DFT results

DFT-r2SCAN predicts that BiRhTe in #198 (temperature: 300, grain: 50) has a share of the lattice thermal conductivity in r2SCAN at 300 K that is left in grains of 50 nm of 37 %.